DFT results

Calculations on CrNa3O4 in I-42m, No. 121 with LDA+U yield a calculated energy band gap of 1.17 eV. With PET-MAD-S 1.6 (machine-learned potential), we obtain for Cu2ZnPbS2Se2 in Fmm2 a volume per atom of 22.3 Å^3/atom. With HSE06 hybrid DFT, we obtain for SrLaAgSe3 in C2/m (-1.5% biaxial strain in the (010) plane) a calculated energy band gap of 1.76 eV. With HSE06 hybrid DFT, we obtain for GaNiW6 in Pm-3, No. 200 a calculated energy band gap of 0.00 eV. Calculations on Zn4SSe2Te in Pmm2 with DFT-LDA (remark: doubtful) yield a hole effective mass (harmonic mean over directions) of 0.416 m₀. Calculations on Pb2S4Si in Ama2, No. 40 with DSH yield a calculated energy band gap of 2.65 eV. With MACE-MPA-0 (machine-learned potential), we obtain for Pb3Se3SnTe in Amm2, No. 38 a volume per atom of 31.0 Å^3/atom. With r2SCAN meta-GGA, we obtain for Y6PbGe3Si4 in P1 (-1.5% biaxial strain in the (001) plane) a density of states within about 0.4 eV of the Fermi energy of 0.393 states/eV per atom, an elastic strain energy of 5.699 meV atom⁻¹ and a mean in-plane stress (negative in compression) of -2.746 GPa. With GGA-PBEsol, we obtain for S4Zr5 in I4/m, No. 87 a volume per atom of 19.9 Å^3/atom. Calculations on VFe8 in I4/mmm (-1.5% biaxial strain in the (001) plane) with PBEsol+DMFT yield a maximum long-time d-shell magnetic moment in the paramagnetic phase of 1.571 μB and a max. d-shell μ_inst of 2.240 μB. With DFT-LDA, we obtain for ZrMnPd6 in P4/mmm an element-resolved orbital moment for the most magnetic element of 0.016 μB, a Poisson's ratio (Voigt–Reuss–Hill average) of 0.324, an aggregate compressional wave velocity V_P of 5.319 km s⁻¹, a transverse sound velocity v_t of the polycrystalline aggregate of 2.715 km s⁻¹ and an elastic Debye temperature θ_D of 370.9 K. Calculations on Ag2Al3FeGa3 in P-62m, No. 189 with GGA-PBEsol yield a ρ_calc of 6.692 g/cm³, a mean nearest-neighbour distance of 2.561 Å, a unit-cell edge length a of 7.234 Å, a unit-cell edge length c of 3.076 Å and an average distance from the Ag site to its 9 nearest neighbors of 2.754 Å. Calculations on AlGdH6 in R-3m, No. 166 with PET-OMat-S (machine-learned potential) yield a volume per atom of 8.7 Å^3/atom. With r2SCAN+D4, we obtain for As2S3 in P21/m, No. 11 an average electron effective mass of 0.14 m₀. Calculations on Sb2Sn2Sr in R-3m, No. 166 with MACE-MPA-0 (machine-learned potential) (remark: without LO-TO splitting) yield a maximum zone-center phonon frequency (no LO-TO splitting) of 132 cm^-1. With PBEsol+DMFT, we obtain for AgCuNi12Zn2 in Cmmm, No. 65 ((001) in-plane biaxial strain of -0.75%) a maximum long-time d-shell magnetic moment in the paramagnetic phase of 0.256 μB, a max. d-shell μ_inst of 1.015 μB and a mass enhancement m*/m of 2.119.